AlAsSZn (R3m, no. 160), +3% biaxial strain parallel to (10-10), zero out-of-plane strain by r²SCAN -> static dielectric constant 10.7
LiLuS2 (R-3m) by r²SCAN -> static dielectric constant 17.5
Bi2CaO6Sr (R3, no. 146) by r²SCAN -> static dielectric constant 21.0
ClIO2Y2 (P4mm, no. 99) by PBEsol -> static dielectric constant 15.4
CdHfO3 (R-3, no. 148), at the lattice parameters of MgHfO3 by r²SCAN -> static dielectric constant 11.3
Ba2LuPO6 (Fm-3m), -0.8% biaxial strain in the (001) plane by PBEsol -> static dielectric constant 19.9
Cl6MgRbRh (P312, no. 149) by PBEsol -> static dielectric constant 5.6
Li2SnO3 (Cmc21) by PBEsol -> static dielectric constant 7.9
Al3AsGaP3 (P3m1, no. 156) by PBEsol -> static dielectric constant 11.4
MoO6Zn3 (R3, no. 146), biaxially strained by -2% in the (0001) plane by r²SCAN -> static dielectric constant 25.5
O2Si (P21, no. 4) by PBEsol -> static dielectric constant 4.0 [experimental value: O2Si (amorphous, vitreous silica): static permittivity 3.8 (293 K)]
AlP (P42/mnm, no. 136), +3% biaxial strain parallel to (100), zero out-of-plane strain by SG4 -> static dielectric constant 10.8 [experimental value: unstrained AlP (zincblende, F-43m): static permittivity 9.8 (298 K)]